DFT results

[RPBE//rev-vdW-DF2] adsorbed AlF3 on Rh(111) (remark: the same calculation in rev-vdW-DF2 missed its lab check on binding energies): harmonic free energy of adsorption at 10 Pa (200 °C) = 0.64 eV, harmonic free energy of adsorption at 10 Pa (300 °C) = 0.87 eV, harmonic free energy of adsorption at 10 Pa (400 °C) = 1.11 eV
[ωB97X-D3(BJ)] gaseous Ru(CH2CHCH2)2: dipole moment = 0.32 D
[HSE06 on r²SCAN geometries] amorphous InGaZnO4 of low density (5.53 g/cm³), Zn atom (bonded to 5 O at 1.94 to 2.29 Å), defect-free, quenched sample 1 (remark: such values missed their lab check; a learned potential made the glass; the sign means little, as η is near 1): quadrupole coupling C_Q of ⁶⁷Zn = 15.4 MHz
[HSE06 (partly with r²SCAN force constants) + T-matrix and Boltzmann transport] zinc-blende gallium monoarsenide in F-43m, cubic, Mn dopant on a Ga site, net charge: -1, unpaired electrons: 5, free-carrier scattering omitted (remark: the same calculation in r2SCAN missed its lab check on dopants that give free carriers; the defect's scattering is probably a little low; leaves out scattering by the defect's spin or reorientation): threshold defect concentration (lowering the lattice thermal conductivity at 300 K by 10%) = 2.1e+19 cm⁻³, threshold defect concentration (lowering the lattice thermal conductivity at 300 K by 50%) = 3.6e+20 cm⁻³
[transition-state theory on r²SCAN+rVV10] a single Cu adatom on W(110) with Pd in a quarter of its top layer (remark: not checked against measurements; the added element's arrangement is assumed; the prefactor is assumed, and may be tenfold off): rate per path of exchange with a surface atom (25 °C) = 85 s⁻¹, rate per path of exchange with a surface atom (100 °C) = 10000 s⁻¹, rate per path of exchange with a surface atom (250 °C) = 2.4e+06 s⁻¹, rate per path of exchange with a surface atom (400 °C) = 4.8e+07 s⁻¹
[r²SCAN+rVV10] Ag4 cluster on H-terminated Si(111) (one H per top Si atom) (remark: this method missed its lab check; reactions weren't searched for, so a lower one may exist): energy of a form that breaks surface bonds, relative to the lowest intact form = -0.70 eV
[BEEF-vdW on rev-vdW-DF2 geometries] clean GaN(10-10) surface, ordered monolayer of the thiol C18H38S (R-SH → RS* + H*, R = octadecyl, H* on a surface anion) (remark: this kind of calculation missed its lab check): packing density with the lowest energy per molecule (out of 2.43, 3.04 and 4.06) = 3.04 molecules/nm²
[r²SCAN+rVV10] α-cristobalite SiO2(101) with a single-silanol density of 4.9 nm⁻², gain peak (mostly the O-H stretch of weakly hydrogen-bonded OH bonded to Si; the lower in wavenumber of 2 such) in the infrared difference spectrum (after less before, reacting groups only, field normal to the surface, 20 cm-1 line width) of the step O-H* + HfCl4 → O-HfCl3* + HCl, cell covering 1.6 square nanometres (remark: such values missed their lab check in r2SCAN+rVV10; the product may have lower forms): harmonic wavenumber = 3634 cm-1
[transition-state theory on optB88-vdW//r²SCAN+rVV10] pristine Mo(110), reaction Mo(PhEt)2 → C16H19Mo* + H* (by C-H scission; Mo(PhEt)2 = bis(ethylbenzene)molybdenum) at a full inhibitor layer of bis(dimethylamino)dimethylsilane (bound by SiMe2(NMe2)2 → SiC6H17N2* + ½ H2; 2.0 per nm²), less one molecule per cell,, in-plane cell area 1.54 nm², pressure of the gas 10 Pa (remark: not checked against measurements; a spectator ligand has slipped on or left its metal; with estimated vibrations): Arrhenius activation energy of the reaction from the adsorbed state (250 °C) = 0.07 eV, log10 of the rate constant of the reaction from the adsorbed state in s⁻¹ (250 °C) = 12.4, log10 of the reverse rate constant in s⁻¹ (250 °C) = 9.0
[r²SCAN+rVV10] 180° ferroelectric domain wall parallel to (100) in the polar orthorhombic (Pca2_1) phase of HfO2, model with retained tetragonal pattern and half-cell polar-layer offset, -1% biaxial strain perpendicular to the polarization axis (remark: not checked against measurements): wall energy = 543.8 mJ/m², barrier for the whole wall to move one step (with oxygen staying in its cation tetrahedron) = 13.5 mJ/m², change in polarization across the wall (with oxygen staying in its cation tetrahedron) = 114.3 μC/cm², expansion across the wall = 10 pm
[PBE0-D3(BJ) on r²SCAN+rVV10 geometries] amorphous SiOCN with 11 at.% H (Si40O40N18C10H14 model), one NO molecule, energetically preferred site in one glass model, centered 3 Å from the nearest atom of the unperturbed network, closest approach O–H at 2.45 Å (remark: not checked against measurements; the glass is a bond-switching model; the search can miss sites where the gas takes an electron or reacts): solution energy (from the free gas, negative if bound) = -0.31 eV
[r²SCAN (VASP)] indium monophosphide in F-43m, cubic, Zr substituting for In at an intrinsic stacking fault (ISF) on (111), defect charge of +1: Bader charge of Zr (on the site nearest the fault plane) = 1.9 e, shortest Zr-P distance (on the site nearest the fault plane) = 2.536 Å, displacement of Zr off its site (on the site nearest the fault plane) = 0.03 Å, Bader charge of Zr (far from the fault) = 1.9 e, shortest Zr-P distance (far from the fault) = 2.539 Å, displacement of Zr off its site (far from the fault) = 0.00 Å
[rev-vdW-DF2] reaction Ir(acac)(CO)* → Ir(acac)* + CO* on Ir(211), acac: acetylacetonate: Ir-C distance in the transition state (breaking bond) = 2.36 Å, magnitude of the transition state's imaginary frequency (rigid slab) = 222 cm-1, net Bader charge on the adsorbate in the transition state = -0.51 e, zero-point correction to the forward barrier = -0.04 eV
[r²SCAN+rVV10] ZrO2 in space group Pca2₁ (No. 29), on a (111) polar-phase template at -2% epitaxial strain, each phase in its own minimum-energy orientation: mean Bader charge of Zr = 2.69 e, mean Bader charge of O = -1.34 e
[r²SCAN+rVV10] ferroelectric o-phase (Pca21) Hf0.5Zr0.5O2 (001) layer between two grounded Mo (110) contacts, 8 cation planes thick, ordered alloy, bcc Mo strained to fit the film, abrupt single-domain model, polarization counted from cubic fluorite, polarized from bottom to top, with one O vacancy between cation planes 2 and 3 from the bottom, on a site that is fourfold in the bulk, one per 79 Å², neutral cell, planes counted from the interface that the polarization points away from (remark: not checked against measurements): mean cation Bader charge in cation plane 1 = 2.44 e, mean cation Bader charge in cation plane 2 = 2.56 e, mean cation Bader charge in cation plane 3 = 2.59 e, mean cation Bader charge in cation plane 4 = 2.67 e, mean cation Bader charge in cation plane 5 = 2.67 e, mean cation Bader charge in cation plane 6 = 2.67 e
[r²SCAN-D4/SMD//B3LYP-D4] the aqueous cleavage of the Si-Si bond of SiF2-Si on an edge of a ten-atom cage cut from silicon and capped with H, as on a (100) face (a cluster model of silicon) by water, 3 further explicit waters, in pure water, associative path (remark: this method missed its lab check): Gibbs energy of the reactant complex relative to the separated reactants (25 °C) = 27.0 kJ/mol, Gibbs energy of the first transition state relative to the separated reactants (Si-O forms and H transfer, 25 °C) = 38.2 kJ/mol, Gibbs energy of the first intermediate relative to the separated reactants (adduct, 25 °C) = 24.3 kJ/mol, Gibbs energy of the second transition state relative to the separated reactants (Si-Si breaks, 25 °C) = 53.3 kJ/mol, Gibbs energy of the second intermediate relative to the separated reactants (with the bond broken and a new group on the center, 25 °C) = 38.0 kJ/mol, Gibbs energy of the third transition state relative to the separated reactants (2 H transfers, 25 °C) = 36.1 kJ/mol
[rev-vdW-DF2 on r²SCAN+rVV10 geometries] single Zn atom on free-standing graphene with a divacancy co-doped by N and O alternating over its 4 rim sites (remark: not checked against measurements; leaving the opening costs more): barrier to pass through the sheet from its deepest site = 0.37 eV
[scalar-relativistic r²SCAN] free pair of neutral krypton and zirconium atoms, lowest electronic state found, unrestricted calculation: expectation value of S² (0.7 Å apart) = 0.00, expectation value of S² (0.8 Å apart) = 0.00, expectation value of S² (0.9 Å apart) = 0.00, expectation value of S² (1 Å apart) = 0.00, expectation value of S² (1.1 Å apart) = 0.00, expectation value of S² (1.2 Å apart) = 2.01
[HSE06 (partly with r²SCAN force constants) + T-matrix and Boltzmann transport] zinc-blende Ge0.5Si0.5, W dopant on a Ge site, chemically ordered model, uncharged defects at 1E20/cm³, 2 unpaired e⁻ per defect (remark: the same calculation in r2SCAN missed its lab check; leaves out scattering by the defect's spin or reorientation; from a small supercell, whose images affect the defect strongly; the real, disordered material conducts heat much less well): lattice thermal conductivity at 300 K (with only the defect's mass change) = 51.8 W/(m K), lattice thermal conductivity at 300 K (with only the defect's force-constant change) = 65.0 W/(m K)
[B2GP-PLYP-D3(BJ)//ωB97X-D3(BJ)] gaseous AuO⁻, singlet, anion of: gold monoxide: electronic energy of the triplet relative to the singlet = 0.67 eV
[r²SCAN+rVV10] wurtzite Al0.75Sc0.25N doped with Zr (12.5% of cation sites), charge-compensated by cation vacancies (4.17% of cation sites), unstressed, disorder represented by a single Al28Sc12Zr6N48 quasirandom cell (remark: this method missed its lab check): optical permittivity perpendicular to c = 5.30, optical permittivity along c = 5.56
[rev-vdW-DF2] reaction Ti(C2H5)Cl3* + H* → TiCl3* + C2H6* on Al-terminated γ-TiAl(110) (remark: this method missed its lab check; a much lower path may exist): activation barrier from the separately adsorbed reactants = 1.33 eV
[HSE06 on r²SCAN geometries] 4H-SiC (P63mc) with In on 6.25% of the C sites (3.0×10²¹ cm⁻³), periodic array of neutral dopants, site beside 4 Si (hexagonal), at the undoped r2SCAN lattice, site symmetry 3m, no spin-orbit coupling (remark: not checked against measurements; another form is close in energy, and other methods may prefer it): calculated mean energy of the majority-spin In p level in the gap (above the valence band edge) = 2.19 eV, calculated bottom of the majority-spin In p level in the gap (above the valence band edge) = 1.76 eV, calculated top of the majority-spin In p level in the gap (above the valence band edge) = 2.67 eV, filling of the majority-spin In p level in the gap = 95 %, share on In of the majority-spin In p level in the gap = 33 %
[optB88-vdW//rev-vdW-DF2] Al(CH3)2ClI(ads) → Al(CH3)ClI(ads) + CH3(ads) on Al-terminated theta-CuAl2(001) (remark: the same calculation in rev-vdW-DF2 missed its lab check): activation barrier from the adsorbed reactant = 0.22 eV